Within WC, scandium palladium germanide (ScPd6Ge2) [P-62m] is found to have an average volume per atom of 15.2 Å³/atom.